Simulation summary

Q: What does r2SCAN give for an ordered alloy with Cu on 1 of 16 W sites in W (Im-3m) (neutral W15Cu cell of symmetry Pm-3m, in tension along [100], other stresses relaxed)?
A: The lateral strain ε_lat normal to the plane containing the load axis and [010] at 13.8% longitudinal tensile strain is -4.4 %, the lateral strain ε_lat normal to the plane containing the load axis and [010] at 15% longitudinal tensile strain is -4.9 %, the lateral strain ε_lat normal to the plane containing the load axis and [010] at 16.2% longitudinal tensile strain is -5.4 % and the lateral strain ε_lat normal to the plane containing the load axis and [010] at 17.5% longitudinal tensile strain is -5.9 %.

Task: estimate the r2SCAN result for Al3Sc (scandium trialuminide) (Pm-3m, No. 221) (L1_2 structure, uniaxial compression along [111], all other stress components relaxed) (remark: past the first instability in r2SCAN).
Answer: transverse strain perpendicular to the loading direction and to [1-10] at 14% compressive strain 4.2 %, transverse strain perpendicular to the loading direction and to [1-10] at 16% compressive strain 5.6 %, transverse strain perpendicular to the loading direction and to [1-10] at 18% compressive strain 7.4 %, transverse strain perpendicular to the loading direction and to [1-10] at 19% compressive strain 8.2 %, transverse strain perpendicular to the loading direction and to [1-10] at 20% compressive strain 9.3 % and transverse strain perpendicular to the loading direction and to [1-10] at 22% compressive strain 13.1 %

Task: estimate the r2SCAN result for AlAs (F-43m) (under a constant hydrostatic pressure of 8 GPa, in tension along [100], other stresses relaxed, stress and strain counted from the hydrostatic state) (remark: past the first instability in r2SCAN).
Answer: lateral strain ε_lat normal to the plane containing the load axis and [010] at 22.5% longitudinal tensile strain -6.0 %, lateral strain ε_lat normal to the plane containing the load axis and [010] at 25% longitudinal tensile strain -6.4 %, lateral strain ε_lat normal to the plane containing the load axis and [010] at 27.5% longitudinal tensile strain -6.8 %, lateral strain ε_lat normal to the plane containing the load axis and [010] at 30% longitudinal tensile strain -7.5 %, lateral strain ε_lat normal to the plane containing the load axis and [010] at 32.5% longitudinal tensile strain -8.5 % and lateral strain ε_lat normal to the plane containing the load axis and [010] at 35% longitudinal tensile strain -10.3 %

Task: estimate the r2SCAN result for NaCl (common salt) (Fm-3m, No. 225) (tensile axis ∥ [100], all other σij = 0).
Answer: transverse strain along [010] at 9.4% tensile strain -1.2 % and transverse strain along [010] at 10% tensile strain -1.3 %

Task: estimate the r2SCAN result for HfO2 (hafnium(IV) oxide) (Pca2_1, No. 29) (polar orthorhombic cell, lattice parameters b < c < a, [001] uniaxial tension, remaining stresses fully relaxed).
Answer: transverse strain along [100] at 9.4% tensile strain -1.1 %, transverse strain along [100] at 9.7% tensile strain -1.1 % and transverse strain along [100] at 10% tensile strain -1.0 %